DFT results

According to HSE06+D3(BJ), NbTe2 (niobium(IV) telluride) (P-6m2) (-3% uniaxial strain along [1-100]) has a theoretical electronic band gap of 0.00 eV. In the lab, unstrained NbTe2 (C2/m) shows a band gap of 0 eV (a metal, no gap).